Simulation summary

Calculations on the (1 1 0) surface of Mn3Co (P4/mmm, No. 123) (5.9 Å thick film) with r²SCAN yield a density of states within about 0.2 eV of the Fermi energy of 0.667 states/eV per atom, a degree of spin polarisation around E_F of -39.84 % and a largest atomic spin magnetic moment of 4.143 μ_B.
With GGA-PBEsol, we obtain for a neutral W-site vacancy in W2MoCrN4 (P-6m2, No. 187) (32-atom supercell) a density of states within about 0.4 eV of the Fermi energy of 0.501 states/eV per atom.
Calculations on the (110) surface of cubic BaF2 (Fm-3m) (4.3 Å film) with r²SCAN yield an E_vac − E_VBM of 7.18 eV.
Calculations on the (11-20) surface of FeCo5Pd2 (P3m1, No. 156) (5.1 Å thick film) with HSE (remark: doubtful: the cells may be in different spin or electronic states, so their differences needn't come from the stated change) yield a net magnetization of 1.72 μB per atom.
Calculations on a Pb-on-In substitution (site 3 of 4) in In4NP2As (P1, No. 1) (1 out of 16) with r²SCAN (remark: doubtful: the moment doesn't fit the electron count, so bands are partly filled on this k-mesh) yield a total spin moment m_s of the cell of 0.781 μ_B and a largest atomic spin magnetic moment of 0.172 μ_B.
Calculations on IrSnSe (P21/c, No. 14) with PET-MAD-S 1.6 (machine-learned potential) yield a bulk modulus B_0 of 115 GPa.
With v2-sregTM, we obtain for LaYC4 (P4/nmm, No. 129) a density of states within about 0.4 eV of the Fermi energy of 0.287 states/eV per atom.
Calculations on a neutral Hg vacancy (next to 4 S) in Hg3Zn5S4Te4 (Pm) (32-atom cell) with HSE (remark: doubtful: the run may have ended in a false, metastable or unconverged electronic or spin state) yield a theoretical largest gap near E_F of 0.984 eV and a theoretical energy gap between occupied and unoccupied states of 0.000 eV.
Calculations on a 2D sheet of LaFI2 (P63/mmc, No. 194) (1 ML) with BLYP+D3(BJ) yield an electron affinity χ of 3.54 eV.
With HSE, we obtain for a neutral C interstitial in YScB4 (P6/mmm) (24-atom cell, from the pure elements) (remark: doubtful: it includes the strain energy of another functional's geometry) a ΔE_f of 2.49 eV.
With GGA-PBEsol, we obtain for a thin film exposing the (001) face of LaCuIn2 (thickness t ≈ 11 Å (ordered-cell indices), Ga substitution at the outermost In sites) a work function φ of 3.91 eV.
With PET-MAD-S 1.6 (machine-learned potential), we obtain for a neutral Cd antisite on the Hg site (site 2 of 2) in ordered Cd0.4Hg0.6Te (Cm, No. 8) (relative to the pure elements, supercell of 30 atoms) a ΔE_f of -0.74 eV.
With HSE, we obtain for FePdMnNi (C2/m, No. 12) a net magnetization of 1.75 μB per atom.
With r²SCAN, we obtain for hexagonal zirconium monoxide a lattice parameter a of 5.286 Å, a c of 3.191 Å, a volumetric mass density of 6.918 g cm⁻³, a nearest-neighbor distance averaged over all atoms of 2.184 Å and a mean bond length at the Zr site for 3-fold coordination of 2.224 Å.
Calculations on the (0 0 1) surface of RbBeF3 (P212121, No. 19) (12.5 Å thick film) with DFT-LDA yield an electron affinity χ of 1.12 eV.
With GGA-PBEsol, we obtain for substitutional Al (site 1 of 4) in silicon (C2/m, No. 12) (2.08% Al doping) (remark: doubtful) a total spin moment m_s of the cell of 0.172 μ_B and a largest atomic spin magnetic moment of 0.014 μ_B.
With GGA-PBEsol, we obtain for the (1 0 0) surface of Al4PAs2Sb (I-42m, No. 121) (11.5 Å thick film) a theoretical lowest direct bandgap of 0.483 eV.
Calculations on Sb substituting for Te (site 2 of 3) in Zn4STe3 (P3m1) (1 in 12) with r²SCAN yield a lattice parameter a of 4.181 Å, a c of 13.84 Å, an average distance from the dopant site to its 4 nearest neighbors of 2.576 Å and a ΔV/V (per-atom volumes) of -0.277 %.
Calculations on Ge5C (P-3m1, No. 164) with r²SCAN yield a lattice parameter a of 3.783 Å and a c of 18.58 Å.
With GGA-PBEsol, we obtain for a neutral W-site vacancy in W3Ge (Pm-3n, No. 223) (W-rich environment, 32 atoms per supercell) a ΔE_f of 1.17 eV.
Calculations on an As-on-Se substitution (next to 2 Cd and 2 Zn) in Cd3Zn5S5Se3 (Cm, No. 8) (1 out of 6) with DFT-LDA (remark: doubtful: it includes the strain energy of another functional's geometry) yield a ΔE_sub of 1.86 eV.
With SevenNet-l3i5 (machine-learned potential), we obtain for the (10-11) surface of Nb6Ru7 (R-3m, No. 166) (4.4 Å thick film) a surface energy per unit area of 2.15 J/m^2.
Calculations on a Ge-on-Sn substitution in Ni2SnAs (Pmmn, No. 59) (1 out of 8) with optB88-vdW yield a density of states within about 0.4 eV of the Fermi energy of 0.527 states/eV per atom.
With r²SCAN, we obtain for Hf2ZrVN4 (R3m, No. 160) a density of states within about 0.4 eV of the Fermi energy of 0.475 states/eV per atom.
With PBEsol+U, we obtain for the (11-20) surface of InZnVF6 (P312, No. 149) (10.7 Å thick film) a net magnetization of 0.22 μB per atom.
With MS-PBEl, we obtain for Y2ScN3 (Immm, No. 71) (remark: doubtful: it includes the strain energy of another functional's geometry) a ΔE_f of -1.72 eV atom⁻¹.
Calculations on an Au-on-Ag substitution in HfZrAg (P4/nmm, No. 129) (1 out of 8) with r²SCAN yield a ΔE_sub of -0.76 eV.
Calculations on Bi2Se3O10 (C2/c, No. 15) with r2SCAN+rVV10+SOC yield a theoretical largest gap near E_F of 3.633 eV and a theoretical energy gap between occupied and unoccupied states of 3.633 eV.
With SOGGA, we obtain for the (10-10) surface of Ta2AgAl3 (P63/mmc, No. 194) (4.5 Å thick film) a work function φ of 4.38 eV.
Calculations on Zn2PbGeAs4 (C2, No. 5) with GGA-PBEsol yield a theoretical band-gap energy of 0.00 eV.
Calculations on a Zn-on-Co substitution in MgIrCoAl (F-43m, No. 216) (1 out of 8) with HSE (remark: doubtful) yield a ΔE_sub of -3.15 eV.
Calculations on Sc substituting for Zr in ZrCu2Sn (P63/mmc) (1 in 8) with r²SCAN yield a density of states within about 0.4 eV of the Fermi energy of 0.186 states/eV per atom.